Calculated properties

formula  space group  theory  calculated band gap [eV]
Fe2PdCl8  C2/m, no. 12  r2SCAN+U+rVV10  1.6